Simulation summary

Si0.5Ge0.5(100)-(2×1), with one H on each dimer atom, C atom (in C4H10Al; bonded to 2 H, C and Al; one of 2 alike) of reacted AlEt3 (split into C4H10Al (on Ge) and C2H5 (on Si)), coverage 0.82 per nm² by PBEsol ΔSCF on r2SCAN+rVV10 geometries (remark: its lab check passed, but had no case like this; one random arrangement of the alloy; other products may be lower) -> binding energy Eb of the carbon 1s level with respect to the vacuum level of the surface without adsorbates (calibrated to one measured line) 288.51 eV
an isolated pair of neutral P and Tc atoms, lowest electronic state found, positive if the Tc end is positive by scalar-relativistic r2SCAN -> μ at 1.8 Å separation 1.62 D, μ at 2 Å separation 2.80 D